First-principles data

interface model of orthorhombic Hf0.5Zr0.5O2(100) on a-SiO2, Si atom (bonded to 3 O at 1.62 to 2.17 Å and 1 H at 1.64 Å; bonded to the added H; 0.2 Å into the amorphous SiO2 from the interface) at an O vacancy with added 2 H (charge -2; 0.1 Å into the amorphous SiO2 from the interface) in a stack by DFT-HSE06 (remark: one small model of the interface; the alloy is an ordered stand-in) -> IAO-derived net atomic charge q(Si) in the ground state 0.99 e
SiO2 on Si(001) (model 3), Si atom (bonded to 1 H at 1.49 Å and 3 Si at 2.31 to 2.33 Å; bonded to the added H; 2.1 Å into the Si from the interface) at a Si vacancy with added H (charge 0; spin moment 1 μB; 3.0 Å into the Si from the interface) in a stack by DFT-HSE06 (remark: one small model of the interface; atoms move off their sites) -> IAO-derived net atomic charge q(Si) in the ground state -0.01 e
Si3N4 on the polar planes of Al0.25Ga0.75N, Si atom (bonded to 3 N at 1.79 to 1.86 Å and 1 Ga at 2.47 Å; 1.6 Å from the defect's centre; 0.8 Å into the amorphous Si3N4 from the interface at the N face (000-1) of Al0.25Ga0.75N) at an N vacancy (charge -1; 0.8 Å into the Al0.25Ga0.75N from the interface at the N face (000-1) of Al0.25Ga0.75N) in a stack by DFT-HSE06 (remark: one small model of the interface) -> IAO-derived net atomic charge q(Si) in the ground state 1.05 e
Si4O5N2/Si(001), Si atom (bonded to 2 O at 1.62 to 1.67 Å and 1 N at 1.75 Å; 1.4 Å from the defect's centre; 3.4 Å into the amorphous Si4O5N2 from the interface) at an O vacancy (charge 0; 4.7 Å into the amorphous Si4O5N2 from the interface) in a stack by DFT-HSE06 (remark: one small model of the interface) -> IAO-derived net atomic charge q(Si) in the ground state 1.27 e
monoclinic HfO2(001) on amorphous SiO2, Si atom (bonded to 3 O at 1.65 to 1.66 Å and 1 Si at 2.42 Å; 1.4 Å from the defect's centre; 5.2 Å into the amorphous SiO2 from the interface) at an O vacancy (charge 0; 6.2 Å into the amorphous SiO2 from the interface) in a stack by DFT-HSE06 (remark: one small model of the interface) -> IAO-derived net atomic charge q(Si) in the ground state 1.38 e
SiO2/4H-SiC (polar faces, model 3), Si atom (bonded to 2 O at 1.66 Å, 1 C at 1.89 Å and 1 Si at 2.50 Å; 1.4 Å from the defect's centre; 1.2 Å into the amorphous SiO2 from the interface at the C face (000-1) of 4H-SiC) at an O vacancy (charge 0; 1.7 Å into the amorphous SiO2 from the interface at the C face (000-1) of 4H-SiC) in a stack by DFT-HSE06 (remark: one small model of the interface) -> IAO-derived net atomic charge q(Si) in the ground state 1.18 e